First-principles data

PBEsol gives SnSi5Ge6 (space group Pmm2) an a of 3.987 Å, a b of 11.99 Å and a c-axis length of 5.635 Å. PBE gives V_Se^{0} in ordered MgSe0.25Te0.75 (space group #8) (supercell size: 32 atoms) a mean outward displacement of first-shell atoms from the defect site of -0.082 Å and a largest displacement magnitude among host-lattice atoms of 0.892 Å. PBEsol predicts that TaV4Mo (space group F-43m) has a DOS within ~0.4 eV of E_F of 0.695 states/eV per atom. PBE gives A15 Ta3Sb a calculated bandgap energy of 0.00 eV. In experiments on it, the band gap is 0 eV (A15, a metal, no gap). PBE predicts that the (001) surface of tetragonal rutile VO2 (4.3 Å thick film) has an average nearest-neighbor distance of 1.817 Å, a slab thickness between the outermost nuclei of 2.766 Å and a shortest interatomic distance d_min of 1.806 Å. PBEsol predicts that TaGe2 (space group #70) has a calculated bandgap energy of 0.00 eV. Measurements on TaGe2 (C40, P6222) find a band gap of 0 eV (a metal, no gap). revPBE gives the (10-10) surface of Ti2HfC3 (space group #164) (10.9 Å thick film) a work function φ of 3.45 eV. PBE+D3(BJ) gives the (001) surface of RbF (space group #225) (13.7 Å thick film) an ionisation energy of 5.69 eV. MACE-MPA-0 (machine-learned potential) gives the (001) surface of osbornite (TiN) (4.2 Å thick film) a γ_surf of 1.44 J m⁻². PBEsol predicts that N_Al^{0} (next to 4 P) in Al2Ga3NP4 (space group #8) (supercell size: 30 atoms) has a calculated E_gap (HOMO-LUMO) of 0.134 eV. RPBE predicts that the (010) surface of TaYSi2 (space group #26) (15.9 Å thick film) has a DOS within ~0.2 eV of E_F of 0.488 states/eV per atom. AM05 gives the (110) surface of zinc-blende GaAs (space group F-43m) (22.0 Å film) a γ_surf of 0.66 J m⁻². In experiments on the (110) surface of GaAs (F-43m), the surface energy is 0.87 J/m² ((110) face, fracture energy, fracture experiments). PBEsol gives V_N^{0} in ordered Sc0.25In0.25Al0.5N (space group #82) (supercell size: 32 atoms) (remark: doubtful) a total spin magnetic moment of the cell of 0.481 μ_B and a highest spin magnetic moment among all atomic sites of 0.048 μ_B. PBEsol gives the (010) surface of PdPtSe4 (space group #14) (5.9 Å thick film) an ionisation energy of 5.21 eV. r²SCAN predicts that SnPt3S4Se4 (space group P2/m) has a calculated largest gap near E_F of 0.380 eV and a calculated E_gap (HOMO-LUMO) of 0.380 eV. WC predicts that ordered Cs0.5K0.5GeI3 (space group #160) has a calculated bandgap energy of 0.59 eV.